Calculated properties

Crystal & Space group & Case & Method & Remark & Result \\
\hline
amorphous In-Zn oxide (In:Zn = 1:5) & - & O atom (bonded to 1 In and 3 Zn; 3.91 Å from the defect) at an O vacancy (charge 0; the missing O was bonded to 2 In and 2 Zn; nearest metals In at 1.7 Å, Zn at 1.9 Å, Zn at 2.1 Å, In at 2.9 Å and Zn at 3.2 Å) & DFT (r2SCAN) & not checked against measurements; a learned potential made the glass; it may ionize in a larger cell; with the core hole its sign may differ & initial-state O 1s binding energy relative to the average for oxygen in the defect-free film 0.05 eV; initial-state O 1s core-level shift (CLS) from the same atom's binding energy in the pristine structure 0.03 eV \\
a-In–Ga–Zn–O with cation ratio In:Ga:Zn = 2:3:1 & - & O atom (of a hydroxyl; neighbours In at 2.09 Å (which has 6 O), Ga at 2.15 Å (5 O), In at 2.29 Å (6 O); H at 0.978 Å; 0.98 Å from the defect) at interstitial H (charge +1; as a hydroxyl; nearest metals Ga at 2.5 Å, In at 2.6 Å, Ga at 2.7 Å, In at 2.9 Å and Ga at 2.9 Å) & LAK ΔSCF on r2SCAN geometries & a learned potential made the glass; without the cell's charged background, about 0.2 eV higher per unit of positive charge & O 1s core-level shift (CLS) from the mean O binding energy in the pristine film 1.61 eV \\
anatase TiO$_2$ & I4$_1$/amd & Ti-site Co, charge state +2, total spin 3/2, approximate point group C1 & hybrid DFT (HSE06) & a lower, rearranged state exists & total cobalt spin population 0.96 electrons; total oxygen spin population 2.10 electrons; total titanium spin population -0.06 electrons \\
a-In–Ga–Zn–O with cation ratio In:Ga:Zn = 2:1:3 & - & In atom (neighbours O at 2.02, 2.03, 2.18, 2.22 and 2.28 Å; nearest metal In at 3.23 Å; 2.66 Å from the defect) at interstitial H (charge +1; as a hydroxyl; nearest metals Zn at 2.4 Å, In at 2.7 Å, In at 2.7 Å, Zn at 2.9 Å and Zn at 3.0 Å) & LAK on r2SCAN geometries & such values missed their lab check, which had only other elements; a learned potential made the glass; the sign means little, as η is near 1 & nuclear quadrupole interaction constant C_Q(¹¹⁵In) -232 MHz; quadrupolar asymmetry 0.93 \\
oxygen vacancy in amorphous mixed In–Ge oxide, metal ratio In:Ge = 5:1 & - & - & HSE06 (relaxed in HSE06) & a learned potential made the glass; probably too shallow; leaves out levels buried in the valence band; some of its traps are shallow in r2SCAN, and may ionise in a larger cell & standard deviation across sites of the occupied Kohn–Sham defect state energy, in the 0 charge state 0.41 eV \\
a-InGaO (In:Ga = 1:5) & - & O atom (neighbours Ga at 1.82 Å (which has 4 O), Ga at 1.92 Å (5 O), Ga at 2.02 Å (5 O)), defect-free quenched configuration #8, spectral broadening 1 eV, measured ZnO peak used as the energy calibration standard & r2SCAN with half a core hole & not checked against measurements; a learned potential made the glass & absolute height of the 1st of 3 peaks in the oxygen K-edge absorption spectrum 1.13 Mb; absolute height of the 2nd of 3 peaks in the oxygen K-edge absorption spectrum 0.85 Mb; O K-edge XAS peak height (absolute cross section, 3rd of 3 peaks) 0.51 Mb \\
elementary step SiH$_2$I* → SiH$_2$* + I* on the Si-terminated ZrSi$_2$(021) surface, axes c < a < b & - & - & RPBE//rev-vdW-DF2 & not checked against measurements; a pose with a barely broken bond is lower & reaction energy with each species adsorbed separately -0.60 eV \\
a-In–Ga–Zn–O with cation ratio In:Ga:Zn = 5:1:3 & - & O atom (bonded to 2 In and 1 Ga; 2.98 Å from the defect) at an O vacancy holding one H (charge +1; as H on metal; the missing O was bonded to 3 In and 1 Zn; nearest metals Zn at 1.9 Å, In at 2.1 Å, In at 2.2 Å, In at 2.8 Å and Zn at 3.0 Å) & LAK on r2SCAN geometries & such values missed their lab check; a learned potential made the glass & NQCC C_Q for ¹⁷O 5.64 MHz \\
clean Cu(100) surface & - & one impact of a neutral 25 eV Ar atom, normal incidence, aimed 0.1 Å from the topmost Cu atom, impact parameters 0.10 Å to top-layer Cu and 1.69 Å to Cu lying 1.8 Å below the top, slab temperature 0 K & r2SCAN molecular dynamics & one trajectory, not a mean & total kinetic energy of the atoms remaining at the end of the 537 fs trajectory 3.28 eV; potential-energy increase ΔE$_p$ in the final frame, at 537 fs 5.31 eV; energy lost to the surrounding solid (modeled as damping) by the end of the simulation at 537 fs 13.64 eV \\
Ti on the Cu site at the CSL interface between Al-terminated θ-CuAl$_2$(001) and O-terminated α-quartz SiO$_2$(0001) & - & 1 solute per 1.08 nm², 3:5 surface unit cell match, twist angle 15°, SiO$_2$ strain 3.5% and -0.4% & RPBE & the same calculation in r2SCAN missed its lab check; an idealized interface, with no sites tried inside the SiO2; the partner has distorted; may depend strongly on the coverage; the conductor would break within itself first; the fracture surfaces are metastable; the bare oxygen-rich face may have a lower form & change in ideal work of separation per segregant atom, Rice-Wang thermodynamic model, segregant on the CuAl$_2$ fracture surface (negative if embrittling) 0.35 eV \\
SiHCl$_3$* → SiHCl$_2$* + Cl* step on Si-terminated TaSi$_2$(10-12) at a CH$_3$O precoverage of 7.9 nm⁻² & - & 1.53 nm² surface supercell & harmonic transition-state theory on r2SCAN+rVV10//rev-vdW-DF2 & the same calculation in rev-vdW-DF2 missed its lab check on clean surfaces' barriers; the surface itself rearranges; the layer rearranges into a lower form than its reference; an adsorbed state may be short-lived; the layer has a lower arrangement that the search missed; counts from the reactant's rearranged layer; the top may be too high, as its layer is in a higher form than the reactant's; the search may have missed a lower arrangement of the layer; may include a further rebuilding of the surface; the barrier may be too low, as DFT didn't follow the whole path & log10 of the rate constant of the forward reaction in s⁻¹ at 200 °C 2.3; log10 of the rate constant of the forward reaction in s⁻¹ at 300 °C 4.2; log10 of the rate constant of the forward reaction in s⁻¹ at 400 °C 5.6 \\
θ-Al$_2$O$_3$ & - & pair made of Al-site Mg and Al-site Mg, charge +1, spin 3/2, on the Al site with 4 O at a mean 1.77 Å and the Al site with 6 O at a mean 1.93 Å, about C1 symmetry, nucleus: Mg with 6 O at 1.96 to 2.12 Å, part of the defect, 2.06 Å from the atom with the most spin & hybrid DFT (HSE06) & the isotropic part lacks core polarization & smallest-magnitude principal value of the ²⁵Mg hyperfine tensor 0.53 MHz; ²⁵Mg A-tensor eigenvalue ranked second by absolute value 0.82 MHz; largest-magnitude principal value of the ²⁵Mg hyperfine tensor 0.88 MHz \\
Mn diffusion in bulk Rh & - & - & RPBE & the same calculation in r2SCAN missed its lab check & substitutional Mn energy relative to the most stable Mn site there 0.00 eV; energy of the Mn–vacancy complex on Rh sites above the most stable Mn configuration there 1.67 eV \\
h-BN & P63/mmc & O on N's site next to Si on B's site, at the measured lattice, charge +1, spin 1/2, about Cs symmetry, nucleus: B with 3 N at 1.44 to 1.46 Å, 3.13 Å from the atom with the most spin & hybrid DFT (HSE06) & in a test radical the isotropic part was over 25% off the all-electron value & A(¹¹B) principal value (smallest in magnitude) 1.21 MHz; middle ¹¹B hyperfine tensor eigenvalue (ordered by magnitude) -1.53 MHz; ¹¹B hyperfine tensor eigenvalue of largest magnitude -2.36 MHz; core polarisation term of the ¹¹B isotropic HFCC 0.54 MHz \\
gaseous Se(NH2)(NEt2) & - & name: amido(diethylamido)selenium & B2GP-PLYP-D3(BJ)//ωB97X-D3(BJ) & not checked against measurements & vertical ionisation energy (VIE) 8.38 eV \\
HfZrO$_4$ & Pc & pair made of Zr-site Al and an O monovacancy, polar orthorhombic phase, Hf and Zr in alternate (001) planes, charge 0, spin 1/2, on the O site with 2 Hf and 2 Zr at a mean 2.19 Å, about C1 symmetry, nucleus: Zr with 6 O at 2.04 to 2.24 Å, with the most spin & hybrid DFT (HSE06) & hardly checked against measurements for such a metal; much of the isotropic part may be the PAW potential's error; the isotropic part is numerically unsure by about 3 MHz; the orbital term is left out, and may be large; the isotropic part lacks core polarization & smallest-magnitude principal value of the ⁹¹Zr hyperfine tensor -65.2 MHz; ⁹¹Zr principal hyperfine coupling constant of intermediate magnitude -77.5 MHz; A(⁹¹Zr) principal value (largest in magnitude) -112 MHz \\